DFT results

According to harmonic transition-state theory on optB88-vdW//rev-vdW-DF2, AlF2* → AlF* + F* on Mo(110) (remark: the same calculation in rev-vdW-DF2 missed its lab check on barriers) has a log10 k_fwd (s⁻¹) at 200 °C of 7.5, a log10 k_fwd (s⁻¹) at 300 °C of 8.4, a log10 k_fwd (s⁻¹) at 400 °C of 9.0 and a log10(k_rev/s⁻¹) at 300 °C, per site at unit coverages of 9.9.